First-principles data

PET-MAD-S 1.6 (machine-learned potential) predicts that the (010) surface of Ga2Te3 in Cc (6.4 Å film) has a surface energy of 0.28 J/m^2.
PBEsol gives WSiC2(11-20) surface in R3m, No. 160 (9.3 Å film) a surface energy of 2.20 J/m^2.
LDA gives the (11-20) surface of CdZn4Te5 in R3m (8.7 Å film) (remark: doubtful: it includes the strain energy of another functional's geometry) a surface energy of 0.44 J/m^2.
r2SCAN+rVV10 predicts that hexagonal NiSb(11-20) surface (3.9 Å film) (remark: doubtful: it includes the strain energy of another functional's geometry) has a surface energy of 0.99 J/m^2.
r2SCAN gives the (010) surface of IrNiSi2 in Pmc21 (17.9 Å film) a surface energy of 2.86 J/m^2.
RPBE gives KAg2SbTe4(100) surface in I-42m, No. 121 (11.0 Å film) (remark: doubtful: it includes the strain energy of another functional's geometry) a surface energy of 0.06 J/m^2.
PBE predicts that the (110) surface of NiCu in Pm-3m (10.0 Å film) has a surface energy of 1.76 J/m^2.
PBEsol gives AlGa2As3(11-20) surface in P3m1, No. 156 (10.0 Å film) a surface energy of 0.74 J/m^2.
r2SCAN predicts that the (010) surface of marcasite-type RuSb2 in Pnnm (10.0 Å film) (remark: doubtful: it includes the strain energy of another functional's geometry) has a surface energy of 1.20 J/m^2.
PET-OMat-S (machine-learned potential) gives Fe2Co4Ni(100) surface in C2/m, No. 12 (14.9 Å film) a surface energy of 2.58 J/m^2.
r2SCAN predicts that the (001) surface of galena (PbS) in Fm-3m (5.9 Å film) has a surface energy of 0.14 J/m^2.
PET-OMat-S (machine-learned potential) gives the (100) surface of tetragonal BaNi2As2 in I4/mmm (6.2 Å film) a surface energy of 0.64 J/m^2.
optB88-vdW gives IrCu2Al3(010) surface in Cmmm, No. 65 (18.8 Å film) (remark: doubtful: it includes the strain energy of another functional's geometry) a surface energy of 1.30 J/m^2.
LDA gives GeSiN2O(010) surface in Cc, No. 9 (5.6 Å film) (remark: doubtful: it includes the strain energy of another functional's geometry) a surface energy of 2.07 J/m^2.
PBEsol predicts that KAg2AsO4(100) surface in I-42m, No. 121 (14.7 Å film) has a surface energy of 0.28 J/m^2.
PET-OMAD-S (machine-learned potential) predicts that MoB2(10-10) surface in P63/mmc, No. 194 (5.0 Å film) has a surface energy of 2.99 J/m^2.